| compound | functional | remark | std. dev. across sites of the relative energy of OH with two neighboring trapped electrons vs. the hydride (charge -1) [eV] |
|---|---|---|---|
| interstitial H in amorphous In-Hf-Zn oxide (In:Hf:Zn = 3:1:2) | HSE06 (relaxed in HSE06) | a learned potential made the glass; not checked against measurements; some of its traps are shallow in r2SCAN, and may ionise in a larger cell | 0.31 |